DFT results

MgHg4S5 (I-4m2), P substituting for S (site 2 of 3), 10% P
functional: DFT-HSE06
remark: doubtful
net spin magnetization integrated over the cell: 0.000 μB
highest spin moment of any atom: 0.000 μB

rutile SnO2 (P42/mnm), neutral Sn vacancy, 24-atom cell
functional: PBE+D3
net spin magnetization integrated over the cell: 4 μB
highest spin moment of any atom: 0.677 μB

ordered In0.8Ga0.2Sb (Imm2)
functional: DFT-PBEsol
lattice parameter a: 4.566 angstrom
unit cell dimension b: 22.77 angstrom
unit-cell edge length c: 6.421 angstrom
calculated density: 5.659 g cm⁻³
mean NN distance: 2.755 angstrom
shortest interatomic distance: 2.656 angstrom

Al6 Au1 La2 Pt1 (Cm), (0 1 0) surface, 6.5 Å film
functional: DFT-PBEsol
work function φ: 4.0 eV